optB86b-vdW on r2SCAN geometries gives vacancy-mediated Au diffusion in tetragonal Ru2Al3 in I4/mmm (substitutional on the Ru site, paired with V_Ru) (remark: the same calculation in r2SCAN missed its lab check; an upper bound) an activation energy of diffusion at a fixed vacancy concentration of 3.02 eV. RPBE on r2SCAN geometries gives vacancy-mediated Zn diffusion in cubic OsAl in Pm-3m (substitutional on the Os site, paired with V_Os) (remark: the same calculation in r2SCAN missed its lab check; an upper bound) an activation energy of diffusion at a fixed vacancy concentration of 2.62 eV. PBEsol on r2SCAN geometries predicts that vacancy-mediated Sb diffusion in tetragonal TiAl3 in I4/mmm (substitutional on the Al site, paired with V_Al) (remark: the same calculation in r2SCAN missed its lab check; an upper bound) has an activation energy of diffusion at a fixed vacancy concentration of 0.51 eV. PBEsol on r2SCAN geometries predicts that vacancy-mediated Os diffusion in cubic Mo3Al in Pm-3n (substitutional on the Mo site, paired with V_Mo) (remark: the same calculation in r2SCAN missed its lab check; an upper bound) has an activation energy of diffusion at a fixed vacancy concentration of 3.13 eV. r²SCAN gives vacancy-mediated Pd diffusion in trigonal W2C in P-31m (substitutional on the W site, paired with V_W) (remark: this method missed its lab check) an activation energy of diffusion at a fixed vacancy concentration of 2.76 eV. PBEsol on r2SCAN geometries predicts that Mo migration by the vacancy mechanism in IrAl in Pm-3m (on Al's site, paired with a vacancy of Al) (remark: the same calculation in r2SCAN missed its lab check) has an activation energy of diffusion at a fixed vacancy concentration of 3.31 eV. PBEsol on r2SCAN geometries predicts that vacancy-mediated Li diffusion in hexagonal MoP in P-6m2 (substitutional on the Mo site, paired with V_Mo) (remark: the same calculation in r2SCAN missed its lab check; a structure wasn't relaxed in its final electronic state; a saddle isn't fully relaxed) has an activation energy of diffusion at a fixed vacancy concentration of 3.96 eV. optB86b-vdW on r2SCAN geometries predicts that vacancy-mediated Sn diffusion in cubic ZrC in Fm-3m (substitutional on the Zr site, paired with V_Zr) (remark: the same calculation in r2SCAN missed its lab check; a lower path may be missing) has an activation energy of diffusion at a fixed vacancy concentration of 3.06 eV. RPBE on r2SCAN geometries gives vacancy-mediated K diffusion in hexagonal HfB2 in P6/mmm (substitutional on the Hf site, paired with V_Hf) (remark: the same calculation in r2SCAN missed its lab check; may not be converged with the cell's size) an activation energy of diffusion at a fixed vacancy concentration of 5.74 eV. optB86b-vdW on r2SCAN geometries gives vacancy-mediated Fe diffusion in hexagonal Pd2Si in P-62m (substitutional on the Pd site, paired with V_Pd) (remark: the same calculation in r2SCAN missed its lab check; a lower path may be missing) an activation energy of diffusion at a fixed vacancy concentration of 0.93 eV. optB86b-vdW on r2SCAN geometries gives Ir migration by the vacancy mechanism in Ti2CN in I41/amd (an ordered alloy, on Ti's site, paired with a vacancy of Ti) (remark: the same calculation in r2SCAN missed its lab check) an activation energy of diffusion at a fixed vacancy concentration of 3.79 eV. PBEsol on r2SCAN geometries gives vacancy-mediated Ti diffusion in trigonal V2N in P-31m (on the V sublattice, in a pair with one V vacancy) (remark: the same calculation in r2SCAN missed its lab check; a lower path may be missing) an activation energy of diffusion at a fixed vacancy concentration of 2.65 eV.